Crystal & System & Method & Remark & Result \\
\hline
amorphous SiO2 with 4.1 OH per 100 Å² of surface & reaction O-H* + Mo(C6H6)2 → O-Mo(C6H6)(C6H6·H)* at a full inhibitor layer of acetic acid (bound by AcOH + OH* → C2H3O2* + H2O; 3.4 per nm²), less one molecule per cell,, 1.45 nm² supercell, gas pressure 10 Pa & transition-state theory on r2SCAN+rVV10 & not checked against measurements; a spectator ligand has slipped on or left its metal; a structure isn't fully relaxed; an unconfirmed saddle; one patch of a glass that a learned potential made; the product can fall back, so it assumes a further step that takes 1 s; the slab has a lower form; with estimated vibrations & log10 of net reaction events per site per second at 150 °C, disregarding competing reactions -19.3; log10 of net reaction events per site per second at 250 °C, disregarding competing reactions -18.3; log10 of net reaction events per site per second at 350 °C, disregarding competing reactions -17.6 \\
amorphous HfO2 with 6.7 OH per nm² & reaction O-H* + Hf(NEtMe)4 → O-Hf(NEtMe)3* + HNEtMe (Hf(NEtMe)4 = tetrakis(ethylmethylamido)hafnium) at a full inhibitor layer of trimethoxy(propyl)silane (bound by Si(nPr)(OMe)3 + H* → SiC5H13O2* + CH4O; 2.5 per nm²), less one molecule per cell,, 1.19 nm² cell, gas at 10 Pa & transition-state theory on HSE06-D3(BJ)//r2SCAN+rVV10 & not checked against measurements; crowded by its periodic images; one patch of a glass that a learned potential made; with estimated vibrations & log10 of net reaction events per site per second at 150 °C, disregarding competing reactions -11.0; log10 of net reaction events per site per second at 250 °C, disregarding competing reactions -10.2; log10 of net reaction events per site per second at 350 °C, disregarding competing reactions -9.6 \\
amorphous Al2O3 with 7.2 OH per 100 Å² of surface & reaction C3H7Cl2Si* + H* → C3H8 + Cl2Si* at a full inhibitor layer of trichloro(propyl)silane (bound by Si(nPr)Cl3 + H* → SiC3H7Cl2* + HCl; 2.7 per nm²), 1.11 nm² surface unit cell & transition-state theory on rev-vdW-DF2//r2SCAN+rVV10 & r2SCAN+rVV10 missed its lab check on layers' densities and losses; a lower path may exist; one patch of a glass that a learned potential made; the loss may only thin the layer; the saddle may be that of another motion; the slab has a lower form; with estimated vibrations & log10 of net reaction events per site per second at 150 °C, disregarding competing reactions -13.8; log10 of net reaction events per site per second at 250 °C, disregarding competing reactions -8.8; log10 of net reaction events per site per second at 350 °C, disregarding competing reactions -5.4; log10 of net reaction events per site per second at 450 °C, disregarding competing reactions -2.9 \\
β-Si3N4(0001) surface terminated with 6.0 Si-H and 6.0 NH groups per nm² & reaction Si-H* + BuSH → Si-SBu* + H2 (BuSH = butanethiol), 1.50 nm² supercell, gas pressure 10 Pa & transition-state theory on r2SCAN+rVV10 & this method missed its lab check on sticking probabilities & log10 of net reaction events per site per second at 150 °C, disregarding competing reactions -18.5; log10 of net reaction events per site per second at 250 °C, disregarding competing reactions -15.2; log10 of net reaction events per site per second at 350 °C, disregarding competing reactions -12.9; log10 of net reaction events per site per second at 450 °C, disregarding competing reactions -11.2 \\
bare Ru(0001) surface & reaction Ru(tmm)(CO)3 → Ru(tmm)(CO)2* + CO* (Ru(tmm)(CO)3 = tricarbonyl(trimethylenemethane)ruthenium) at a full inhibitor layer of acetylacetone (enol) (bound by Hacac → C5H7O2* + ½ H2; 2.5 per nm²), 1.57 nm² supercell, gas pressure 10 Pa & transition-state theory on r2SCAN+rVV10 & not checked against measurements; from a constrained structure, not a true saddle; the inhibitors move aside, over an unknown barrier; the top may be a constrained point on the way into the layer; with estimated vibrations & log10 of net reaction events per site per second at 150 °C, disregarding competing reactions -3.7; log10 of net reaction events per site per second at 250 °C, disregarding competing reactions -3.2; log10 of net reaction events per site per second at 350 °C, disregarding competing reactions -2.8 \\
bare Cu(111) surface & reaction Ru(tmm)(CO)3 → Ru(tmm)(CO)2* + CO* (Ru(tmm)(CO)3 = tricarbonyl(trimethylenemethane)ruthenium) at a full inhibitor layer of 2,2,6,6-tetramethyl-3,5-heptanedione (enol) (bound by Hthd → C11H19O2* + ½ H2; 1.3 per nm²), 1.48 nm² supercell, gas pressure 10 Pa & transition-state theory on rev-vdW-DF2//r2SCAN+rVV10 & not checked against measurements; from a constrained structure, not a true saddle; the inhibitors move aside, over an unknown barrier; the product can fall back, so it assumes a further step that takes 1 s; the top may be a constrained point on the way into the layer; with estimated vibrations & log10 of net reaction events per site per second at 150 °C, disregarding competing reactions -10.5; log10 of net reaction events per site per second at 250 °C, disregarding competing reactions -11.1; log10 of net reaction events per site per second at 350 °C, disregarding competing reactions -11.4 \\
bare W(110) & reaction HfCl4 → HfCl3* + Cl* at a full inhibitor layer of trimethylamine (bound by NMe3 → C3H8N* + ½ H2; 3.4 per nm²), 1.48 nm² cell, gas at 10 Pa & transition-state theory on r2SCAN+rVV10 & not checked against measurements; from a constrained structure, not a true saddle; the inhibitors move aside, over an unknown barrier; the product can fall back, so it assumes a further step that takes 1 s; the top may be a constrained point on the way into the layer; with estimated vibrations & log10 of net reaction events per site per second at 150 °C, disregarding competing reactions -2.0; log10 of net reaction events per site per second at 250 °C, disregarding competing reactions -4.3; log10 of net reaction events per site per second at 350 °C, disregarding competing reactions -5.8 \\
amorphous TiO2 with 4.1 OH per 100 Å² of surface & reaction OH* + AcOH → OAc* + H2O (AcOH = acetic acid), 1.46 nm² supercell, gas pressure 10 Pa & transition-state theory on ωB97M-V//r2SCAN+rVV10 & r2SCAN+rVV10 missed its lab check on sticking probabilities; one patch of a glass that a learned potential made & log10 of net reaction events per site per second at 150 °C, disregarding competing reactions 4.5; log10 of net reaction events per site per second at 250 °C, disregarding competing reactions 4.5; log10 of net reaction events per site per second at 350 °C, disregarding competing reactions 4.4; log10 of net reaction events per site per second at 450 °C, disregarding competing reactions 4.4 \\
hydroxylated monoclinic ZrO2(-111) facet bearing 4.5 bridging OH groups per square nanometer & reaction O-H* + RuCpEt(CO)2 → O-Ru(C5H5)(CO)2* + C2H6 (RuCpEt(CO)2 = dicarbonyl(cyclopentadienyl)(ethyl)ruthenium), 1.33 nm² supercell, gas pressure 10 Pa & transition-state theory on optB88-vdW//r2SCAN+rVV10 & r2SCAN+rVV10 missed its lab check on sticking probabilities; the saddle may be that of another motion; with estimated vibrations & log10 of net reaction events per site per second at 150 °C, disregarding competing reactions -9.7; log10 of net reaction events per site per second at 250 °C, disregarding competing reactions -8.0; log10 of net reaction events per site per second at 350 °C, disregarding competing reactions -6.8; log10 of net reaction events per site per second at 450 °C, disregarding competing reactions -6.0 \\